Simulation summary

WMoC (Pnc2) (+1% uniaxial strain along [100]) was studied in MACE-MPA-0 (machine-learned potential), where its volume equals 13 Å³/atom.
Within PBE+D3(BJ), tetragonal AlLiP4Sn2 (I-4, tetragonal) (at 3 gigapascals) is found to have a volume of 22 Å³/atom.